{"compound": "TiNiGe(100) surface", "space_group": "Pnma", "system": "12.3 Å slab", "method": "DFT (LDA)", "remark": "doubtful: it includes the strain energy of another functional's geometry", "surface formation energy [J/m2]": 2.58}
{"compound": "Nb2WCN2(010) surface", "space_group": "Amm2", "system": "7.3 Å slab", "method": "DFT-PBE", "remark": "doubtful: it includes the strain energy of another functional's geometry", "surface formation energy [J/m2]": 2.90}
{"compound": "Ru2Ni2SiGe", "space_group": "P3m1", "system": "(11-20) surface, 6.2 Å film", "method": "PET-OMat-S (machine-learned potential)", "surface formation energy [J/m2]": 1.56}
{"compound": "ordered Hf0.5Ti0.5N(110) surface", "space_group": "P4/mmm", "system": "6.5 Å slab", "method": "MACE-MPA-0 (machine-learned potential)", "surface formation energy [J/m2]": 1.34}
{"compound": "Ta2VW3", "space_group": "Cmmm", "system": "(010) surface, 9.0 Å film", "method": "DFT-PBEsol", "surface formation energy [J/m2]": 3.03}
{"compound": "TiO2", "space_group": "P6222", "system": "(10-11) surface, 7.8 Å film", "method": "SevenNet-0 (machine-learned potential)", "surface formation energy [J/m2]": 0.31, "measured": "TiO2 (rutile, P42/mnm): mean surface energy = 2.2 J/m² (surface enthalpy)"}
{"compound": "NbTiN2(10-10) surface", "space_group": "P-3m1", "system": "7.6 Å slab", "method": "DFT-PBEsol", "surface formation energy [J/m2]": 2.06}
{"compound": "MnP-type PdSi", "space_group": "Pnma", "system": "(010) surface, 3.4 Å film", "method": "DFT-PBEsol", "surface formation energy [J/m2]": 1.54}
{"compound": "MgSnO2(010) surface", "space_group": "P21/m", "system": "3.5 Å slab", "method": "DFT-r2SCAN", "remark": "doubtful: it includes the strain energy of another functional's geometry", "surface formation energy [J/m2]": 0.85}
{"compound": "TaNiSi2(100) surface", "space_group": "Pmn21", "system": "4.1 Å slab", "method": "rev-vdW-DF2", "remark": "doubtful: it includes the strain energy of another functional's geometry", "surface formation energy [J/m2]": 1.51}
{"compound": "FeTi2S2Se2(001) surface", "space_group": "C2/m", "system": "10.5 Å slab", "method": "DFT-r2SCAN", "remark": "doubtful", "surface formation energy [J/m2]": 1.33}
{"compound": "CaPd2Ge2(100) surface", "space_group": "I4/mmm", "system": "6.4 Å slab", "method": "PET-OMAD-S (machine-learned potential)", "surface formation energy [J/m2]": 1.02}
{"compound": "SrCaSbI(110) surface", "space_group": "P4/mmm", "system": "6.6 Å slab", "method": "DFT-PBEsol", "surface formation energy [J/m2]": 0.27}
{"compound": "A-type Gd2O3(0001) surface", "system": "5.8 Å slab", "method": "DFT-PBEsol", "surface formation energy [J/m2]": 0.87}
{"compound": "MoB4", "space_group": "Immm", "system": "(110) surface, 7.6 Å film", "method": "DFT (LDA)", "remark": "doubtful: it includes the strain energy of another functional's geometry", "surface formation energy [J/m2]": 2.34}
{"compound": "MgZn2SeTe2(010) surface", "space_group": "Imm2", "system": "8.6 Å slab", "method": "DFT-PBEsol", "surface formation energy [J/m2]": 0.38}
{"compound": "4H-Au(0001) surface", "system": "11.9 Å slab", "method": "PET-MAD-S 1.6 (machine-learned potential)", "surface formation energy [J/m2]": 0.78, "measured": "Au (Fm-3m): mean surface energy = 1.41 J/m² (near melting point)"}
{"compound": "2H-AuAlO2", "space_group": "P63/mmc", "system": "(11-20) surface, 7.3 Å film", "method": "DFT-PBE", "surface formation energy [J/m2]": 1.17}
{"compound": "Ti3CN2(10-10) surface", "space_group": "P-3m1", "system": "5.2 Å slab", "method": "DFT-r2SCAN", "remark": "doubtful: it includes the strain energy of another functional's geometry", "surface formation energy [J/m2]": 3.21}
{"compound": "Au3CuIn2(110) surface", "space_group": "P4mm", "system": "10.0 Å slab", "method": "r2SCAN+D4", "remark": "doubtful: it includes the strain energy of another functional's geometry", "surface formation energy [J/m2]": 0.65}
{"compound": "Hf2TiC3", "space_group": "I4/mmm", "system": "(110) surface, 6.8 Å film", "method": "PET-MAD-S 1.6 (machine-learned potential)", "surface formation energy [J/m2]": 1.86}
{"compound": "In2GaN3(11-20) surface", "space_group": "P3m1", "system": "6.8 Å slab", "method": "PET-OMat-S (machine-learned potential)", "surface formation energy [J/m2]": 1.24}
{"compound": "Ga2AlAs3", "space_group": "I-4m2", "system": "(100) surface, 6.1 Å film", "method": "DFT-PBE", "surface formation energy [J/m2]": 0.66}
{"compound": "Mg3Tm(111) surface", "space_group": "Pm-3m", "system": "5.4 Å slab", "method": "MACE-MPA-0 (machine-learned potential)", "surface formation energy [J/m2]": 0.74}
{"compound": "Ni3Ga4(001) surface", "space_group": "C2/m", "system": "4.6 Å slab", "method": "PET-OMat-S (machine-learned potential)", "surface formation energy [J/m2]": 0.97}
{"compound": "Cd2ZnSSe2", "space_group": "Cm", "system": "(010) surface, 4.2 Å film", "method": "PET-OMAD-S (machine-learned potential)", "surface formation energy [J/m2]": 0.31}
{"compound": "RhCo(10-10) surface", "space_group": "R-3m", "system": "6.0 Å slab", "method": "DFT-PBEsol", "surface formation energy [J/m2]": 2.64}
{"compound": "TaWGe2Si2(100) surface", "space_group": "C2/m", "system": "12.3 Å slab", "method": "DFT-PBEsol", "remark": "doubtful: it includes the strain energy of another functional's geometry", "surface formation energy [J/m2]": 1.98}
{"compound": "SiTe2(110) surface", "space_group": "I-42d", "system": "15.5 Å slab", "method": "DFT-PBE", "remark": "doubtful: it includes the strain energy of another functional's geometry", "surface formation energy [J/m2]": 0.37}
{"compound": "HfNbO4(101) surface", "space_group": "P4/mmm", "system": "8.7 Å slab", "method": "PET-OMat-S (machine-learned potential)", "surface formation energy [J/m2]": 0.87}
{"compound": "WN(10-10) surface", "space_group": "P63mc", "system": "10.0 Å slab", "method": "MACE-MPA-0 (machine-learned potential)", "surface formation energy [J/m2]": 1.82}
{"compound": "Mg2CdZnO4(11-20) surface", "space_group": "R-3m", "system": "6.1 Å slab", "method": "PBE+D3(BJ)", "remark": "doubtful: it includes the strain energy of another functional's geometry", "surface formation energy [J/m2]": 1.97}